First-principles data

formula  space group  system  functional  result
Mg2GeSiN4  I-42m  -  PET-OMat-S (machine-learned potential)  elastic modulus C44 108.3 GPa; Poisson's ratio (Voigt–Reuss–Hill average) 0.251; polycrystalline longitudinal elastic wave velocity vl 8.741 km/s; transverse elastic wave velocity in the polycrystal 5.039 km/s; θD from elastic constants 741.4 K
HfNbMnFe  F-43m  -  DFT-HSE06  calculated bandgap 0.00 eV
chromium diarsenide  Pnnm  collinear uudd ordering  DFT (LDA)  density of states within about 0.4 eV of the Fermi energy 0.709 states/eV per atom; maximum local spin moment 1.631 Bohr magnetons; energy relative to the ferromagnetically initialized state 30.32 meV per Cr atom
YRu  P6_3/mmc  -  DFT-r2SCAN  density of states within about 0.2 eV of the Fermi energy 0.399 states/eV per atom; Fermi-surface average of vF 6.861 10⁵ m/s
Sr2Pt4Ga3Al  P-4m2  [001] axis strained uniaxially by -1%  PET-MAD-S 1.6 (machine-learned potential)  volume per atom 19.9 A^3/atom
PAt3  R-3  -  r2SCAN+D3(BJ)  volume per atom 41.0 A^3/atom
AgPtCuAl5  P4mm  [001] axis strained uniaxially by +1.5%  DFT-r2SCAN  density of states within about 0.2 eV of the Fermi energy 0.274 states/eV per atom; E_strain 1.376 meV atom⁻¹; uniaxial stress (+ tensile, − compressive) 1.711 GPa
MnRu2Li  R-3m  3 GPa  DFT-r2SCAN  density of states within about 0.4 eV of the Fermi energy 0.933 states/eV per atom; maximum local spin moment 2.283 Bohr magnetons